Calculated properties

At the DFT (r2SCAN) level, monoclinic Sc4NSe2S (space group P2/m, monoclinic) shows a states at the Fermi level per eV per atom of its element (Sc 3d) of 0.68, a states at the Fermi level per eV per atom of its element (N 2p) of 0.043, a states at the Fermi level per eV per atom of its element (Se 4p) of 0.075 and a states at the Fermi level per eV per atom of its element (S 3p) of 0.040.
According to DFT (r2SCAN), tetragonal CaCoAgGe (space group P4/nmm, tetragonal) has an elastic constant (C11) of 118 GPa, an elastic constant (C12) of 43.0 GPa, an elastic constant (C13) of 40.2 GPa, an elastic constant (C33) of 70.3 GPa, an elastic constant (C44) of 7.2 GPa and an elastic constant (C66) of 65.8 GPa.
According to r²SCAN+rVV10, Cs2InAs (space group Amm2) has a distance to the next valence band of 0.75 eV.
According to DFT (r2SCAN), orthorhombic TiV6Al (space group Amm2, orthorhombic) has an electrons per atom (filled shells, Ti 3d) of 3.0, a band centre from the Fermi level (filled shells, Ti 3d) of -1.68 eV, an electrons per atom (filled shells, V 3d) of 3.9, a band centre from the Fermi level (filled shells, V 3d) of -1.74 eV, an electrons per atom (filled shells, Al 3p) of 2.8 and a band centre from the Fermi level (filled shells, Al 3p) of -2.79 eV.
At the DFT (r2SCAN) level, tetragonal BaRhPdSn2 (space group I-4m2, tetragonal) shows a wavelength (dip in reflectance) of 610 nm and a reflectance (dip in reflectance) of 37 %.
At the DFT (r2SCAN) level, monoclinic KHTeOF4 (space group P2_1, monoclinic) shows a mean Bader charge (K) of 0.91 e, a mean Bader charge (H) of 0.64 e, a mean Bader charge (Te) of 2.69 e, a mean Bader charge (O) of -1.22 e and a mean Bader charge (F) of -0.76 e.
At the DFT (r2SCAN) level, tetragonal RhIrPt2 (space group P4mm, tetragonal) shows a mean Bader charge (Rh) of 0.18 e, a mean Bader charge (Ir) of 0.05 e and a mean Bader charge (Pt) of -0.12 e.
At the DFT (r2SCAN) level, monoclinic AgGaAl4 (space group P2/c, monoclinic) shows a volume of 16.7 Å³/atom.
According to DFT (r2SCAN), WRh6Sn (space group P4/mmm) has a states at Fermi level with spin-orbit coupling of 0.56 per eV per atom.
At the DFT (r2SCAN) level, La5MgCo2 (space group Immm) shows an electrons per atom (filled shells, La 5d) of 2.4, a band centre from the Fermi level (filled shells, La 5d) of -1.51 eV, an electrons per atom (filled shells, La 4f) of 0.2, a band centre from the Fermi level (filled shells, La 4f) of -1.21 eV, an electrons per atom (filled shells, Co 3d) of 7.9 and a band centre from the Fermi level (filled shells, Co 3d) of -1.60 eV.
At the DFT (r2SCAN) level, orthorhombic SrYAl (space group Cmcm, orthorhombic) shows a plasma frequency of 2.66 eV, a rms Fermi velocity of 3.65 ×10⁵ m/s, a resistivity times mean free path of 27.9 ×10⁻¹⁶ Ω m², a lowest plasma frequency of 1.22 eV, a highest plasma frequency of 3.33 eV and a resistivity times mean free path along best axis of 17.5 ×10⁻¹⁶ Ω m².
According to DFT (r2SCAN), pyrochlore Sm2Tc2O7 has a field gradient Vzz (Tc) of 6.84 ×10²¹ V/m², a field gradient's asymmetry (Tc) of 0.06, a quadrupole coupling size (Tc) of 21.3 MHz and a highest NQR line (Tc) of 3.55 MHz.
According to DFT (r2SCAN), TaNbMoFe (space group F-43m) has a unscreened plasma energy of free electrons of 4.09 eV, a lowest plasmon of 15.35 eV, a sunlight absorbed by an opaque piece of 36 %, a daylight through a 10 nm film of 10 % and a mean interband ε2 from 800 to 2500 nm of 51.
According to r²SCAN+rVV10, triclinic C9H7CrO3 (space group P-1, triclinic) has a field gradient Vzz (Cr) of -6.52 ×10²¹ V/m², a field gradient's asymmetry (Cr) of 0.73, a quadrupole coupling size (Cr) of 23.6 MHz and a highest NQR line (Cr) of 12.8 MHz.
According to DFT (r2SCAN), monoclinic Ac2ZnSnO6 (space group P2_1/c, monoclinic) has a mean Bader charge (Zn) of 1.37 e, a mean Bader charge (Ac) of 2.28 e, a mean Bader charge (Sn) of 2.50 e and a mean Bader charge (O) of -1.41 e.
According to DFT (r2SCAN), orthorhombic Zr3Pt3In2Al (space group Amm2, orthorhombic) has a field gradient Vzz (In) of 6.06 ×10²¹ V/m², a field gradient's asymmetry (In) of 0.83, a quadrupole coupling size (In) of 113 MHz, a highest NQR line (In) of 17.8 MHz, a field gradient Vzz (Al) of 0.46 ×10²¹ V/m² and a field gradient's asymmetry (Al) of 0.16.